First-principles data

According to r²SCAN, Na4Pd3RhO8 (C2/m) has an occupation n_4d per Pd atom of 8.3, an occupied Pd 4d band center relative to the Fermi level of -3.08 eV, an occupation n_4d per Rh atom of 7.0, an occupied Rh 4d band center relative to the Fermi level of -3.33 eV, an occupation n_2p per O atom of 5.0 and an occupied O 2p band center relative to the Fermi level of -3.81 eV. At the r²SCAN level, HfAuSi (C2/m) shows an occupation n_5d per Hf atom of 3.3, an occupied Hf 5d band center relative to the Fermi level of -2.88 eV, an occupation n_5d per Au atom of 9.5, an occupied Au 5d band center relative to the Fermi level of -6.00 eV, an occupation n_3p per Si atom of 3.1 and an occupied Si 3p band center relative to the Fermi level of -4.58 eV. According to r²SCAN, BaY2Pt9 (R-3m) has an occupation n_5p per Ba atom of 6.0, an occupied Ba 5p band center relative to the Fermi level of -12.85 eV, an occupation n_4d per Y atom of 2.0, an occupied Y 4d band center relative to the Fermi level of -3.37 eV, an occupation n_5d per Pt atom of 9.0 and an occupied Pt 5d band center relative to the Fermi level of -3.35 eV. According to r²SCAN, KLuP2S6 (P-1) has an occupation n_3p per K atom of 6.0, a band center ε_3p − E_VBM of occupied K states of -12.53 eV, an occupation n_5d per Lu atom of 1.7, an occupation n_4f per Lu atom of 14, a band center ε_4f − E_VBM of occupied Lu states of -4.15 eV and an occupation n_3p per P atom of 2.9.